Simulation summary

| Formula | Space group | Theory | Width of the energy range where the principal components of Re ε differ in sign [eV] | Average imaginary part of the interband relative permittivity (800–2500 nm) |
|---|---|---|---|---|
| LaCuAl | P21/c | r2SCAN | 0.00 | 39 |